| formula | space group | method | result |
|---|---|---|---|
| FrCuGaF6 | Imma | r²SCAN | nearest-neighbour Ga–F distance 1.87 Å; nearest-neighbour Cu–F distance 1.89 Å; nearest-neighbour Fr–F distance 3.12 Å |
| Gd3CoAl3Si2 | No. 189 | r²SCAN | nearest-neighbour Co–Al distance 2.63 Å; nearest-neighbour Al–Si distance 2.73 Å; nearest-neighbour Gd–Co distance 2.79 Å |
| TaMo5 | C2/m | r²SCAN | closest Mo–Mo contact distance 2.70 Å; nearest-neighbour Ta–Mo distance 2.77 Å |
| La5YMg2 | No. 139 | r²SCAN | closest La–La contact distance 3.53 Å; nearest-neighbour La–Mg distance 3.53 Å; nearest-neighbour La–Y distance 3.53 Å |
| KIr(PO4)2 | No. 12 | r²SCAN | nearest-neighbour P–O distance 1.48 Å; nearest-neighbour Ir–O distance 1.94 Å; nearest-neighbour K–O distance 2.78 Å |
| K7OI4 | C2/m | r2SCAN+rVV10 | nearest-neighbour K–O distance 2.55 Å; nearest-neighbour K–I distance 3.44 Å |
| ScZr2Sb | No. 63 | r²SCAN | nearest-neighbour Sc–Sb distance 2.91 Å; closest Zr–Zr contact distance 3.02 Å |
| C20H16O2 | P-1 | r2SCAN+rVV10 | nearest-neighbour C–H distance 1.08 Å; nearest-neighbour C–O distance 1.22 Å; closest C–C contact distance 1.35 Å |
| Zr2TiNi2Pd2As4 | No. 6 | r²SCAN | nearest-neighbour Ni–As distance 2.43 Å; nearest-neighbour Pd–As distance 2.45 Å; nearest-neighbour Ti–As distance 2.52 Å; nearest-neighbour Zr–As distance 2.70 Å |
| GeN2Br2 | No. 12 | r2SCAN+rVV10 | closest N–N contact distance 1.09 Å; nearest-neighbour Ge–Br distance 2.81 Å |
| FePt | I41/amd | r²SCAN | nearest-neighbour Fe–Pt distance 2.67 Å |
| SrMgPd2Zn2 | No. 164 | r²SCAN | nearest-neighbour Pd–Zn distance 2.54 Å; nearest-neighbour Mg–Pd distance 2.84 Å; nearest-neighbour Sr–Zn distance 3.40 Å |
| RbEr(SeO3)Cl2 | No. 14 | r²SCAN | nearest-neighbour Se–O distance 1.67 Å; nearest-neighbour Er–O distance 2.26 Å; nearest-neighbour Er–Cl distance 2.61 Å; nearest-neighbour Rb–O distance 3.00 Å |
| CaSc2Au4Al | No. 166 | r²SCAN | nearest-neighbour Au–Al distance 2.63 Å; nearest-neighbour Sc–Au distance 2.79 Å; nearest-neighbour Ca–Au distance 3.10 Å |
| Mg2PdGa | No. 194 | r²SCAN | nearest-neighbour Pd–Ga distance 2.52 Å; closest Mg–Mg contact distance 2.88 Å |
| CoNi6Cu2 | P-6m2 | r²SCAN | closest Ni–Ni contact distance 2.30 Å; nearest-neighbour Co–Ni distance 2.46 Å; closest Cu–Cu contact distance 2.46 Å |
| LaInAl | No. 62 | r²SCAN | nearest-neighbour In–Al distance 2.80 Å; nearest-neighbour La–Al distance 3.37 Å |
| TcBr3Cl | No. 9 | r2SCAN+rVV10 | nearest-neighbour Tc–Cl distance 2.26 Å; nearest-neighbour Tc–Br distance 2.40 Å |
| BaCu2Sb2 | I4/mmm | r²SCAN | nearest-neighbour Cu–Sb distance 2.65 Å; nearest-neighbour Ba–Sb distance 3.62 Å |
| C15H13IN2OS | No. 2 | r2SCAN+rVV10 | nearest-neighbour C–I distance 2.10 Å |
| C4H6ClN3O5 | No. 29 | r2SCAN+rVV10 | nearest-neighbour H–N distance 1.01 Å; nearest-neighbour C–H distance 1.08 Å; nearest-neighbour C–O distance 1.22 Å; nearest-neighbour C–N distance 1.31 Å; nearest-neighbour O–Cl distance 1.44 Å |
| Ba6AgZn2 | No. 71 | r²SCAN | closest Zn–Zn contact distance 2.45 Å; nearest-neighbour Ba–Zn distance 3.37 Å; nearest-neighbour Ba–Ag distance 3.51 Å |
| Cu2NiIrO6 | No. 146 | r2SCAN+U | nearest-neighbour Ir–O distance 1.95 Å; nearest-neighbour Cu–O distance 1.97 Å; nearest-neighbour Ni–O distance 1.99 Å |
| Mn2CrVTe6 | No. 146 | r2SCAN+rVV10 | nearest-neighbour Cr–Te distance 2.73 Å; nearest-neighbour Mn–Te distance 2.74 Å; nearest-neighbour V–Te distance 2.75 Å |
| CaInAlS4 | No. 63 | r²SCAN | nearest-neighbour Al–S distance 2.24 Å; nearest-neighbour In–S distance 2.45 Å; nearest-neighbour Ca–S distance 2.81 Å |
| NaInOS | No. 26 | r²SCAN | nearest-neighbour In–O distance 2.05 Å; nearest-neighbour Na–O distance 2.37 Å; nearest-neighbour In–S distance 2.46 Å |
| Na3Tl3NiBr8 | No. 166 | r2SCAN+U+rVV10 | nearest-neighbour Ni–Br distance 2.62 Å; nearest-neighbour Na–Br distance 2.92 Å; nearest-neighbour Tl–Br distance 3.27 Å |
| Cs2CeCl6 | No. 225 | r2SCAN+rVV10 | nearest-neighbour Ce–Cl distance 2.62 Å; nearest-neighbour Cs–Cl distance 3.71 Å |
| Fe5Co2 | No. 12 | r²SCAN | nearest-neighbour Fe–Co distance 2.44 Å |
| Mg30ZnNiO32 | No. 123 | r2SCAN+U | nearest-neighbour Mg–O distance 2.08 Å; nearest-neighbour Ni–O distance 2.09 Å; nearest-neighbour Zn–O distance 2.12 Å |
| ScCoRuSi2 | No. 119 | r²SCAN | nearest-neighbour Co–Si distance 2.29 Å; nearest-neighbour Ru–Si distance 2.29 Å; nearest-neighbour Sc–Si distance 3.02 Å |
| KPb2UBr8 | P2/m | r2SCAN+U | nearest-neighbour U–Br distance 2.92 Å; nearest-neighbour Pb–Br distance 2.95 Å; nearest-neighbour K–Br distance 3.22 Å |